[LAK on r2SCAN geometries] amorphous InGaZnO4 generated with a cooling rate of 3 K/ps, O atom (bonded to 3 In and 1 Ga; 2.77 Å from the defect) at interstitial H (charge +1; as a hydroxyl; nearest metals Ga at 2.3 Å, Ga at 2.6 Å, In at 2.8 Å, In at 3.1 Å and In at 3.1 Å) (remark: such values missed their lab check; a learned potential made the glass): NQCC C_Q for ¹⁷O = -2.09 MHz